First-principles data

## monoclinic hafnia, Al_{Hf}-V_{O} complex, O site type: 3 × Hf at mean 2.08 Å, spin polarization 0 μB at q = +1 and 1 μB at q = 0
HSE06 results
remark: from an extrapolated curve; such barriers missed their lab check, and real ones can be far lower
height of the crossing point above the initial-state minimum in the configuration coordinate diagram, electron capture at q = +1: 0.02 eV

## c-silicon, In_{Si}-S_{Si} complex, total magnetic moment 0 μB for q = +1 and 1 μB for q = 0
r²SCAN results
remark: from an extrapolated curve; such barriers missed their lab check, and real ones can be far lower
height of the crossing point above the initial-state minimum in the configuration coordinate diagram, electron capture at q = +1: 0.11 eV